First-principles data

Task: estimate the PBE0 result for rocksalt zinc oxide.
Answer: magnetic moment 0.00 Bohr magnetons per atom
Experiment gives ZnO (P63mc) a saturation moment per atom of 0.0045 μB (298 K, defect-induced, 480 nm sputtered oxygen-tuned film; thicker films diamagnetic, SQUID magnetometry).

Q: What does HSE (33% exact exchange) defect energies in mass action give for GaAs doped to 10^19 cm⁻³ with beryllium and grown at 875 °C with the anion chemical potential a fraction 0.45 of the way from the anion-poor to the anion-rich limit (remark: in holes, at the solubility limit)?
A: The doping limit in cm⁻³ (log10) is 19.97.

Q: What does r²SCAN+rVV10 give for the (100) surface plane of CeMgNi<sub>4</sub> (F-43m, cubic) (different cut, spin-unpolarized)?
A: The γ<sub>surf</sub> is 2.17 J/m².

Q: What does our DFT code (PBEsol) give for SiC: 4H-SiC with 1 N and 1 H added, structure 9fb516?
A: The energy relative to the starting structure is -2.76 eV.

Task: estimate the DFT code (r²SCAN) result for SnO doped to 10^17 cm⁻³ with potassium and grown at 400 °C with the anion chemical potential a fraction 1 of the way from the anion-poor to the anion-rich limit (remark: an upper limit).
Answer: log10 of the compensating charge concentration in cm⁻³ 12

Q: What does r²SCAN+D4 give for titanium(IV) sulfate (P-3, trigonal)?
A: The formation energy from the elements is -1.91 eV per atom.

Task: estimate the PBE result for SrAu2 (Imma).
Answer: magnetic moment 0.00 Bohr magnetons per atom

Task: estimate the r²SCAN+rVV10 result for CsPt5GaSb2 (P4/mmm).
Answer: mean atomic volume 21.9 Å^3/atom

Q: What does PBE give for CaHf<sub>2</sub>Ge<sub>2</sub>H (P-4m2, tetragonal)?
A: The formation energy from the elements is -0.38 eV per atom.

Task: estimate the r2SCAN result for PbLu<sub>3</sub>V<sub>4</sub>O<sub>16</sub> (I-4, tetragonal).
Answer: formation energy from the elements -2.90 eV per atom

Q: What does VASP (PBEsol, Makov-Payne) give for the Ge impurity in Al<sub>12</sub>Ga<sub>36</sub>N<sub>48</sub>?
A: The (+/−) level depth is -0.931 eV and the optical ionization energy is 0.543 eV.

Q: What does r2SCAN give for the (001) surface plane of ZrAlSi (I4<sub>1</sub>/amd, tetragonal)?
A: The γ<sub>surf</sub> is 1.23 J/m².